First-principles data

| formula | symmetry | theory | result |
|---|---|---|---|
| ReN2 | P21/c | r2SCAN | nearest neighbours (N–N) 1.38 Å; nearest neighbours (Re–N) 2.04 Å |
| Ba2MgIr4Si4 | Cmcm | r2SCAN | mean Bader charge (Ba) 1.26 e; mean Bader charge (Mg) 1.54 e; mean Bader charge (Ir) -1.92 e; mean Bader charge (Si) 0.91 e |
| Y8Sb3Te4S | R-3m | r2SCAN+rVV10 | mean interband ε2 from 800 to 2500 nm 14 |
| Y3AlTiS7 | P63 | r2SCAN | nearest neighbours (Al–S) 2.24 Å; nearest neighbours (Ti–S) 2.51 Å; nearest neighbours (Y–S) 2.76 Å |